{"formula": "cubic Al(111)/cubic ScRh3(111) stack", "xc": "r²SCAN+rVV10", "work of separation [J/m²]": 4.61, "shortest distance across [Å]": 2.48, "contact potential [eV]": -0.286}
{"formula": "rhombohedral Cr2O3(0001)/cubic CdSe(111)A stack", "xc": "r²SCAN+rVV10", "work of separation [J/m²]": 0.719, "shortest distance across [Å]": 2.35, "interface dipole [eV]": -0.189}